Computed values

[PET-OMAD-S (machine-learned potential)] Ga2Au8Sb (space group C2/m, No. 12) (remark: without LO-TO splitting): highest Γ-point phonon frequency = 186 1/cm
[r2SCAN] MgHf4InC2 (space group P-6m2), Sn substituting for In, 1 in 4: density of states N(E) averaged over approximately EF ± 0.4 eV = 0.414 states/eV per atom
[HSE06] delafossite InCuO2 (space group R-3m, No. 166), niobium on the indium site, 1 of 7 replaced (remark: doubtful: the moment doesn't fit the electron count, so bands are partly filled on this k-mesh): calculated largest Eg near the Fermi energy = 1.062 eV, calculated highest occupied to lowest unoccupied eigenvalue gap = 0.000 eV, net spin magnetic moment per cell = 1.5 μB, max. atomic spin moment ms = 0.871 μB
[LDA] Ga2AlN3 (space group Cc), C substituting for N (site 2 of 3), 1 in 24 (remark: doubtful: it includes the strain energy of another functional's geometry): substitutional energy = 4.81 eV